Calculated properties

Formula & Symmetry & Theory & Result \\
\hline
CaSc2In9 & P4/mmm & r2SCAN & ε$_{1}$ at 633 nm -20; imaginary dielectric function ε$_{2}$(633 nm) 25 \\
C10H22O2 & P21/c & r2SCAN+rVV10 shifted to the HSE06 gap & refractive index at 589 nm in a direction 39° from the a axis 1.59; n at 589 nm along the indicatrix axis 43° from the crystallographic c axis 1.60; refractive index n along [010] at λ = 589 nm 1.60 \\